Formula; Space group; Functional; Result
P1 Sc4 Se3; I4/mmm; r²SCAN; "phosphorus electric field gradient (V_zz) -2.52 ×10²¹ V/m²; P quadrupolar asymmetry parameter η_Q 0.00"
Ba1 Bi1 Tl1; P3m1; r2SCAN+rVV10; "bismuth electric field gradient (V_zz) -12.7 ×10²¹ V/m²; Bi quadrupolar asymmetry parameter η_Q 0.00; magnitude of the Bi quadrupole coupling constant 129 MHz; max. NQR freq. (Bi) 21.6 MHz"
Ag6 Cl12 Nb1; R-3; r2SCAN+rVV10; "silver electric field gradient (V_zz) -4.37 ×10²¹ V/m²; Ag quadrupolar asymmetry parameter η_Q 0.11; niobium electric field gradient (V_zz) -0.13 ×10²¹ V/m²; Nb quadrupolar asymmetry parameter η_Q 0.00; magnitude of the Nb quadrupole coupling constant 0.994 MHz; max. NQR freq. (Nb) 0.166 MHz"
Sr2Mg3Bi4; Cmce; r2SCAN+rVV10; "strontium electric field gradient (V_zz) -0.34 ×10²¹ V/m²; Sr quadrupolar asymmetry parameter η_Q 0.57; magnitude of the Sr quadrupole coupling constant 2.53 MHz; max. NQR freq. (Sr) 0.411 MHz"
Si2 Te1; Cmcm; r2SCAN+rVV10; "tellurium electric field gradient (V_zz) -65.7 ×10²¹ V/m²; Te quadrupolar asymmetry parameter η_Q 0.36"
S2 Sb1 Sr4; Cmcm; r2SCAN+rVV10; "antimony electric field gradient (V_zz) -15.3 ×10²¹ V/m²; Sb quadrupolar asymmetry parameter η_Q 0.57; magnitude of the Sb quadrupole coupling constant 200 MHz; max. NQR freq. (Sb) 56.9 MHz; sulfur electric field gradient (V_zz) 1.26 ×10²¹ V/m²; S quadrupolar asymmetry parameter η_Q 0.38"
Na1 Zn13; Fm-3c; r²SCAN; sodium electric field gradient (V_zz) 0.00 ×10²¹ V/m²
Fe5 Ti1 Zr4; P4/mmm; r²SCAN; "titanium electric field gradient (V_zz) 0.97 ×10²¹ V/m²; Ti quadrupolar asymmetry parameter η_Q 0.00; magnitude of the Ti quadrupole coupling constant 5.81 MHz; max. NQR freq. (Ti) 1.24 MHz"